DFT results

PBEsol on HSE06 geometries run on monoclinic HfO2 [P21/c], Sr on Hf's site next to Ti on Hf's site, charge -1, spin 1/2, about C1 symmetry, nucleus: Hf with 7 O at 2.02 to 2.30 Å, 2.13 Å from the atom with the most spin (remark: this charge is never the stable one) finished: atomic spin population (Voronoi partitioning) = -0.001 electrons
r²SCAN on HSE06 geometries run on baddeleyite (zirconia), H-Cl pair (H_{i}–Cl_{O}), charge +1, spin 1/2, on the O site with 3 Zr at a mean 2.09 Å, about C1 symmetry, nucleus: Zr with 7 O at 2.05 to 2.29 Å, 3.17 Å from the atom with the most spin (remark: this charge is never the stable one) finished: atomic spin population (Voronoi partitioning) = 0.135 electrons
r²SCAN on HSE06 geometries run on 4H-silicon carbide, Ti-P pair (Ti_{Si}–P_{C}), 4H polytype, charge 0, spin 1/2, on the quasi-cubic site of C and the quasi-cubic site of Si, about Cs symmetry, nucleus: C with 4 Si at 1.87 to 1.89 Å, 4.04 Å from the atom with the most spin, mean of 2 alike (remark: not fully relaxed) finished: atomic spin population (Voronoi partitioning) = 0.012 electrons
DD-PBE0 on HSE06 geometries run on diamond cubic silicon [Fd-3m], Sb-S pair (Sb_{Si}–S_{Si}), charge 0, spin 1/2, about C3v symmetry, nucleus: Si with 4 Si at 2.34 to 2.36 Å, 5.83 Å from the atom with the most spin, mean of 3 alike (remark: the cell is far too small for this state) finished: atomic spin population (Voronoi partitioning) = 0.005 electrons
HSE06 hybrid DFT run on ordered Hf0.5Zr0.5O2 [Pc], Pt dopant on a Hf site, polar orthorhombic phase, Hf and Zr in alternate (001) planes, charge -3, spin 1/2, about C1 symmetry, nucleus: Pt with 3 O at 2.00 to 2.26 Å, 1 Zr at 2.77 Å and 1 Hf at 2.94 Å, part of the defect and with the most spin (remark: this charge is never the stable one) finished: atomic spin population (Voronoi partitioning) = 0.666 electrons, N_s↑ − N_s↓ in the atom's PAW sphere = 0.039 electrons, spin-up minus spin-down p occupation in the atom's PAW sphere = 0.005 electrons, d-projected spin magnetization within the atom's PAW sphere = 0.577 electrons
DD-PBE0 on HSE06 geometries run on wurtzite gallium nitride [P63mc], F-Al pair (F_{N}–Al_{Ga}), charge +1, spin 1/2, about Cs symmetry, nucleus: Ga with 4 N at 1.94 to 1.95 Å, 3.13 Å from the atom with the most spin, mean of 2 alike (remark: this charge is never the stable one) finished: atomic spin population (Voronoi partitioning) = 0.008 electrons
DD-PBE0 on HSE06 geometries run on tetragonal rutile tin dioxide, Zn dopant on a Sn site, charge +1, spin 3/2, about Cs symmetry, nucleus: Sn with 6 O at 2.00 to 2.16 Å, 2.16 Å from the atom with the most spin, mean of 2 alike (remark: a lower, rearranged state exists) finished: atomic spin population (Voronoi partitioning) = -0.006 electrons
HSE06 hybrid DFT run on zinc-blende gallium phosphide [F-43m], O-N pair (O_{P}–N_{P}), charge 0, spin 1/2, about Cs symmetry, nucleus: Ga with 1 N at 2.05 Å and 2 P at 2.43 Å, with the most spin finished: atomic spin population (Voronoi partitioning) = 0.421 electrons, N_s↑ − N_s↓ in the atom's PAW sphere = 0.147 electrons, spin-up minus spin-down p occupation in the atom's PAW sphere = 0.180 electrons, d-projected spin magnetization within the atom's PAW sphere = 0.005 electrons
HSE06 hybrid DFT run on zircon-type ZrSiO4, P-Al pair (P_{Si}–Al_{Si}), charge +1, spin 1/2, about Cs symmetry, nucleus: Al with 4 O at 1.71 to 1.81 Å, part of the defect, 1.81 Å from the atom with the most spin finished: atomic spin population (Voronoi partitioning) = -0.005 electrons, N_s↑ − N_s↓ in the atom's PAW sphere = -0.003 electrons, spin-up minus spin-down p occupation in the atom's PAW sphere = -0.006 electrons
PBEsol on HSE06 geometries run on beta-Si3N4 [P63/m], Al on Si's site next to Al on Si's site, charge -1, spin 1/2, about Cs symmetry, nucleus: Si with 4 N at 1.69 to 1.75 Å, 4.4 Å from the atom with the most spin, mean of 2 alike finished: atomic spin population (Voronoi partitioning) = 0.000 electrons
PBEsol on HSE06 geometries run on wurtzite AlN [P63mc], Hf on Al's site next to Sc on Al's site, charge 0, spin 1/2, about C1 symmetry, nucleus: Sc with 4 N at 2.05 to 2.11 Å, part of the defect and with the most spin finished: atomic spin population (Voronoi partitioning) = 0.288 electrons
r²SCAN on HSE06 geometries run on A-type lanthanum oxide, Cu dopant on a La site, charge +2, spin 1, about C1 symmetry, nucleus: La with 7 O at 2.33 to 2.77 Å, 2.75 Å from the atom with the most spin (remark: a lower, rearranged state exists) finished: atomic spin population (Voronoi partitioning) = -0.012 electrons
PBEsol on HSE06 geometries run on alpha-germanium, Ta at a substitutional site, at the measured lattice, charge -1, spin 1, about Td symmetry, nucleus: Ge with 4 Ge at 2.44 to 2.45 Å, 6.19 Å from the atom with the most spin, mean of 12 alike finished: atomic spin population (Voronoi partitioning) = 0.006 electrons
PBEsol on HSE06 geometries run on rutile TiO2 [P42/mnm], F on O's site next to F on O's site, charge +1, spin 1/2, about C1 symmetry, nucleus: F with 3 Ti at 2.12 to 2.14 Å, part of the defect, 6.78 Å from the atom with the most spin (remark: this charge is never the stable one) finished: atomic spin population (Voronoi partitioning) = 0.000 electrons